near-interfacial V_O defect with one H atom added, a-SiO2 on a-InGaZnO4, model #2, 0.5 Å deep in a-SiO2, measured from interface 2 by TASK (remark: one site in one model; shallow levels aren't counted; the passivant doesn't stay bonded at the defect; its depth differs with its charge) => stable charge state at the a-InGaZnO4 VBM 3 e, q at EF = E_CBM of amorphous InGaZnO4 1 e
V_O–N complex near the a-Al2O3/a-InGaZnO4 interface, 2.5 Å deep in a-InGaZnO4, measured from interface 2 by TASK (remark: one site in one model; shallow levels aren't counted; includes a wider rearrangement of the stack) => stable charge state at the a-InGaZnO4 VBM 3 e, q at EF = E_CBM of amorphous InGaZnO4 -1 e